Computed values

OH-covered m-HfO2(-111) (terminal hydroxyls: 2.3 nm⁻², bridging hydroxyls: 2.3 nm⁻²), reaction O-H* + Ru(EtCp)2 → O-Ru(EtCp)* + EtCpH (Ru(EtCp)2 = bis(ethylcyclopentadienyl)ruthenium) at a full inhibitor layer of (dimethylamino)trimethylsilane (bound by SiMe3(NMe2) + H* → SiC3H9* + C2H7N; 3.1 per nm²), less one molecule per cell,, 1.31 nm² cell
functional: rev-vdW-DF2//r2SCAN+rVV10
remark: not checked against measurements; the reference layer relaxed to a lower form
transition-state energy (relative to the separated reactants): 1.82 eV
activation barrier (from the adsorbed state): 2.25 eV
shift of the transition-state energy by the inhibitor (inhibited less uninhibited surface, each at its best site): 0.70 eV
reaction energy (from the separated reactants to the adsorbed products): 1.84 eV
reaction energy (from the separated reactants to the separated products): 2.17 eV